r2SCAN predicts that a defect pair of a substitutional Si impurity at the In site and a P vacancy in zinc-blende indium monophosphide in #216 (charge +1, Cs symmetry, local vibrational mode: the 3rd highest of 5, in a phonon gap) has an angular deviation from ⟨110⟩ of the motion of the silicon atom in the defect of 1 °.